rev-vdW-DF2 gives CCCCC(ads) on Rh(211) a minimum adsorbate–surface C–Rh distance of 1.97 Å and a largest C-C bond length inside the adsorbate of 1.47 Å.